Simulation summary

* Bi₃CoMn [Cmmm], applied [001]–[010] shear of +5.4%: DFT (PBEsol) magnetic moment 0.77 μ_B/atom
* KLaTi2O6 [Amm2]: DFT-LDA computed bandgap 1.71 eV